Simulation summary

1. ReLu$_{2}$O$_{5}$ (space group C2/m, #12): r2SCAN meta-GGA magnetization M 0.0 μB/atom
2. CuFrF$_{3}$ (space group C2, #5): r2SCAN meta-GGA average volume per atom 18 Å³/atom
3. ST12 Ge: r2SCAN meta-GGA magnetization M 0.0 μB/atom
4. Bi$_{2}$Li$_{11}$I$_{5}$ (space group R3m, #160): r²SCAN+rVV10 magnetization M 0.0 μB/atom